{"formula": "4H-carborundum", "sg": "P6₃mc, No. 186", "case": "phosphorus replacing carbon next to phosphorus replacing silicon (PC–PSi), at the h site of C and the k site of Si, spin moment 1 μB in charge state +1 and 0 μB in charge state 0", "xc": "HSE", "remark": "one charge is never the lowest (negative U); such energies were too low in their lab check", "vertical emission energy if radiative (electron capture at charge +1) [eV]": 0.10, "vertical photoionization energy (electron release from charge 0) [eV]": 1.52, "vertical emission energy if radiative (hole capture at charge 0) [eV]": 1.62, "vertical photoionization energy (hole release from charge +1) [eV]": 3.05}
{"formula": "amorphous gallium-zinc oxide (1:5 Ga:Zn)", "case": "H atom (of a hydroxyl; nearest O at 0.977 and 1.91 Å; its O has Zn at 1.98 Å (which has 4 O), Zn at 2.07 Å (5 O), Zn at 2.40 Å (5 O)) at interstitial H (charge +1; as a hydroxyl; nearest metals Zn at 2.4 Å, Zn at 2.5 Å, Zn at 2.6 Å, Zn at 2.8 Å and Zn at 2.8 Å)", "xc": "HSE06 on r2SCAN geometries", "remark": "such values missed their lab check, which had only other elements; a learned potential made the glass", "quadrupole coupling C_Q of ²H [MHz]": 0.259, "field-gradient asymmetry η": 0.03}
{"formula": "HI* → H* + I* on Br-precovered Mo(110) (6.2 Br/nm²)", "case": "lateral cell area: 1.12 nm²", "xc": "rev-vdW-DF2", "remark": "this method missed its lab check on clean surfaces' barriers; the saddle is mainly another motion than the bond's breaking; the clean surface's value is doubtful", "energy of the transition state less that on the clean surface, both relative to the gas [eV]": 0.39}
{"formula": "interstitial Mo in densified vitreous SiO₂", "case": "q = +1, cell-to-cell mean", "xc": "HSE06 on r2SCAN geometries", "remark": "not checked against measurements; the glass is a bond-switching model; an electronic state is unsure", "barrier to migrate 10 Å from its lowest site [eV]": 1.23}
{"formula": "the aqueous oxidation of the Ge-H bond of Ge(GeH3)(OH)2-H (a cluster model of germanium) by H2O2", "case": "3 further explicit waters, etchant at 1 mol/L, multistep oxidation", "xc": "LC-ωPBE-D3(BJ)/SMD//B3LYP-D4", "remark": "this method missed its lab check; the change with temperature is unreliable; ωB97M-V's barriers for Ge and SiGe are far above those from measured etch rates", "log10 of the Eyring rate per bond in s⁻¹ (80 °C, 1 mol/L of etchant)": -13.6}
{"formula": "HfO₂ (monoclinic, (001) orientation) on SiO₂ (amorphous)", "case": "O atom (bonded to 2 Hf at 1.91 to 1.95 Å with an angle of 141°; 5.1 Å from the defect's centre; 1.0 Å into the monoclinic HfO2 from the interface) at interstitial H (charge -1; 4.2 Å into the monoclinic HfO2 from the interface) in a stack", "xc": "PBEsol ΔSCF on HSE06 geometries", "remark": "atoms' shifts narrowly missed their lab check; one small model of the interface", "core-level O 1s binding-energy shift (relative to the mean line inside the monoclinic HfO2 without the defect) [eV]": -0.68, "initial-state part of the O 1s shift (relative to the mean line inside the monoclinic HfO2 without the defect) [eV]": -0.78, "final-state (screening) part of the O 1s shift (relative to the mean line inside the monoclinic HfO2 without the defect) [eV]": 0.10}
{"formula": "wurtzite ZnO", "sg": "P63mc", "case": "S on O's site next to a vacancy of O, charge +1, spin 1/2, about Cs symmetry, nucleus: O with 4 Zn at 1.93 to 2.00 Å, 1.93 Å from the atom with the most spin, mean of 2 alike", "xc": "r2SCAN on HSE06 geometries", "remark": "this charge is never the stable one; in a test radical the isotropic part was over 25% off the all-electron value", "isotropic ¹⁷O hyperfine coupling a [MHz]": -12.7, "axial ¹⁷O hyperfine coupling b (A∥ = a + 2b) [MHz]": -4.58}
{"formula": "amorphous In-Ga-Zn-O (In:Ga:Zn = 2:1:2)", "case": "O atom (bonded to 2 Ga and 2 Zn; 3.90 Å from the defect) at an O vacancy (charge +2; the missing O was bonded to 2 In and 1 Zn; nearest metals In at 2.3 Å, Zn at 2.6 Å, Zn at 2.8 Å, In at 2.9 Å and Zn at 3.2 Å)", "xc": "LAK on r2SCAN geometries", "remark": "such values missed their lab check; a learned potential made the glass", "quadrupole coupling C_Q of ¹⁷O [MHz]": 1.77}
{"formula": "amorphous Ga2O3", "case": "Ga atom (bonded to 4 O; 3.37 Å from the defect) at an O vacancy with one H 2.3 Å away (charge -1; as H on metal; the missing O was bonded to 3 Ga; the metals nearest to the vacant site are Ga at 1.0 Å, Ga at 1.7 Å, Ga at 3.0 Å, Ga at 3.5 Å and Ga at 3.6 Å)", "xc": "r²SCAN", "remark": "not checked against measurements; a learned potential made the glass; metals trap two of the electrons; includes a lasting rearrangement of the glass; without the cell's charged background, about 0.2 eV higher per unit of positive charge; with the core hole its sign may differ", "initial-state Ga 1s binding-energy shift (relative to its element's mean in the defect-free film) [eV]": 0.23, "initial-state Ga 1s binding-energy shift (relative to the same atom without the defect) [eV]": -0.10}
{"formula": "α-cristobalite SiO2(101) with 4.9 single silanols per nm²", "case": "O atom (in FeHO; bonded to H and Fe; accepting an H bond from O) of the adsorbed product of the step O-Fe(C5H5)* + H2O → O-Fe(OH)* + CpH (earlier: FeCp2 binds at O-H and loses Cp as CpH), coverage 0.61 per nm²", "xc": "HSE06 ΔSCF on r2SCAN+rVV10 geometries", "remark": "not checked against measurements; the product may have lower forms", "core-level O 1s binding-energy shift (relative to O bonded to 2 H in gaseous H2O) [eV]": -2.86}
{"formula": "aminated monoclinic HfO₂(001) slab with 3.8 NH₂ and 3.8 OH per nm², both in bridge sites", "case": "C atom (in C5HF6O2; bonded to O and 2 C; one of 2 alike) of reacted hexafluoroacetylacetone (enol) (split into C5HF6O2 (on Hf) and H (on O)), surface concentration Γ = 0.95 nm⁻²", "xc": "r2SCAN ΔSCF on r2SCAN+rVV10 geometries", "remark": "its lab check passed, but had no case like this; the surface is metastable, as it has a lower form; other products may be lower; less sure, as electrons probably drifted into a level that the hole pulls down", "core-level C 1s binding energy (from the vacuum level of the adsorbate-free surface, calibrated to one measured line) [eV]": 291.94}
{"formula": "gaseous InBr3(py)", "case": "name: tribromo(pyridine)indium", "xc": "binary-encounter-Bethe (BEB) theory on G0W0 levels//ωB97X-D3(BJ)", "remark": "not checked against measurements", "electron-impact ionization rate coefficient (Maxwellian electrons, kT = 2 eV) [m³/s]": 1e-15, "electron-impact ionization rate coefficient (Maxwellian electrons, kT = 3 eV) [m³/s]": 8e-15, "electron-impact ionization rate coefficient (Maxwellian electrons, kT = 5 eV) [m³/s]": 4.8e-14, "electron-impact ionization rate coefficient (Maxwellian electrons, kT = 10 eV) [m³/s]": 2.3e-13}